## Sr4Mn4SnGe3 [I4mm]
PET-OMat-S (machine-learned potential) results
remark: not the ground state; doubtful: the cell and its end members may not have kept one structure
ΔE_mix vs. P4/nmm SrMnSn and P4/nmm SrMnGe: 33.47 meV per atom

## Sr2Mn2SnGe [Imma]
PBEsol results
remark: not the ground state; doubtful: the cell and its end members may not have kept one structure
ΔE_mix vs. P4/nmm SrMnSn and P4/nmm SrMnGe: 29.77 meV per atom